DFT results

Within HSE06, GdBi30CrSe40S8 in P1 is found to have a calculated band gap Eg of 1.38 eV.
hexagonal Li3Sc2Sn3 in P6_3/mcm, hexagonal was studied in r2SCAN, where its calculated band gap Eg equals 0.00 eV.
Within DD-r2SCANH with spin-orbit coupling, RaS in Cmcm is found to have a calculated band gap Eg of 3.60 eV.
rhombohedral GaSb2 in R3m, rhombohedral was studied in HSE06, where its calculated band gap Eg equals 0.23 eV.
rhombohedral Ti7C6 in R-3, rhombohedral was studied in PBEsol, where its calculated band gap Eg equals 0.00 eV.
Within r2SCAN+rVV10, monoclinic ScZrGe2 in P2/c, monoclinic is found to have a calculated band gap Eg of 0.00 eV.
orthorhombic Mn5Ge in Cmmm, orthorhombic was studied in r2SCAN, where its calculated band gap Eg equals 0.00 eV.
orthorhombic NaCa14Ru(O2)16 in Imm2, orthorhombic was studied in r2SCAN, where its calculated band gap Eg equals 1.15 eV.
Within r2SCAN+rVV10, HfZr2S3 in P4/nmm is found to have a calculated band gap Eg of 0.00 eV.
Within HSE06, Ag2SiSe3 in Cmc21 is found to have a calculated band gap Eg of 1.48 eV.
Within r2SCAN+rVV10, tetragonal MgInAlSnSb4 in I-4, tetragonal (spin polarization neglected) is found to have a calculated band gap Eg of 0.88 eV.
rock-salt cadmium(II) selenide (start: HSE06) was studied in GW (G0W0@HSE06), where its calculated band gap Eg equals 0.59 eV. When CdSe (P63mc) is measured, the band gap is 1.8 eV (295 K).